Simulation summary

According to PET-OMAD-S (machine-learned potential), SnGe11 (space group P3m1) has a V/N of 23.7 Å3/atom.
At the r2SCAN level, monoclinic ordered Mg₀.₅Zn₀.₅O (space group Cm) shows a V/N of 11.8 Å3/atom.
At the LDA level, monoclinic Li₂TaSbN₄ (space group C2/m) shows a V/N of 10.5 Å3/atom.
According to WC, trigonal LaAlO₃ (space group P3m1) (remark: doubtful: it relaxed to a cell whose proportions differ from the given one's by over 8%) has a ΔE_f of -2.97 eV atom⁻¹. Measurements on LaAlO3 (perovskite, R-3c) find a formation enthalpy of -1801.6 kJ/mol (298 K).
At the PBEsol level, tetragonal Ru₂HgSi (space group P4/mmm) (ε_[110] = +2.4%, uniaxial) shows a lattice constant a of 2.948 Å, a c of 6.728 Å, a theoretical density of 12.24 g/cm^3, a ⟨d_NN⟩ of 2.561 Å, a minimum first-shell coordination distance d_min of Si of 2.457 Å and a longest Si–neighbour distance in the first coordination sphere of 2.512 Å.
At the MACE-MPA-0 (machine-learned potential) level, monoclinic Cd₃CuO₄ (space group C2/m) shows a V/N of 12.8 Å3/atom.
At the PBE level, monoclinic ordered ZnS₀.₂₅Se₀.₂₅Te₀.₅ (space group Pm) (under 1.5 GPa pressure) shows a V/N of 24.8 Å3/atom.
At the PBEsol level, a free-standing 2D crystal of SnO (biaxial strain ε_∥ = -1%) shows a strain energy of 1.884 meV atom⁻¹ and an average in-plane stress (tensile positive) of -0.841 N/m.
At the BLYP level, orthorhombic Pd₅NiGeSi₂ (space group Amm2) shows a density of states N(E) averaged over approximately E_F ± 0.2 eV of 0.246 states/eV per atom.
At the PET-OMat-S+D3(BJ) (machine-learned potential) level, trigonal ordered ZnSe₀.₅Te₀.₅ (space group P3m1) shows a Debye temperature Θ_D from the average sound velocity of 223.4 K.
According to SevenNet-l3i5 (machine-learned potential), BaCaMn2Bi4 (space group P4mm) (-2% biaxial strain in the (100) plane) (remark: not the ground state) has a V/N of 29.3 Å3/atom.
At the PBEsol level, ZrSi2O6 (space group C222) shows a lattice constant a of 5.187 Å, a b-axis length of 9.909 Å, a c of 6.006 Å, a theoretical density of 2.618 g/cm^3, a ⟨d_NN⟩ of 1.659 Å and a minimum first-shell coordination distance d_min of O of 1.621 Å.
At the PBEsol level, h-ScN (space group P63/mmc) shows a Hill-averaged shear modulus G_H of 70.96 GPa, a Hill-averaged Young's modulus of 187.1 GPa and a Hill-averaged Poisson ratio of 0.318.
At the mBJ level, monoclinic Zn₄SiS₆ (space group Cc) shows a theoretical bandgap of 3.11 eV.
At the r2SCAN level, rhombohedral LiNbS₃ (space group R3c) ((0001) biaxial strain, ε = -3%) shows an electron band mass of 0.88 m_e.
According to PBE, hexagonal CaMnN₂ (space group P6₃/mmc) ((112̄0) biaxial strain, ε = +1.5%) has a lattice constant a of 3.111 Å, a c of 10.78 Å, a theoretical density of 4.574 g/cm^3, a ⟨d_NN⟩ of 2.153 Å, a minimum first-shell coordination distance d_min of Mn of 2.063 Å and a longest Mn–neighbour distance in the first coordination sphere of 2.093 Å.